Calculated properties

1. zinc-blende CdTe in F-43m, Si in an interstitial position: DD-RSH-CAM distance from the Si atom to its nearest neighbour, Te (charge +2) 2.78 Å, distance from the Si atom to its nearest neighbour, Cd (charge 0) 2.47 Å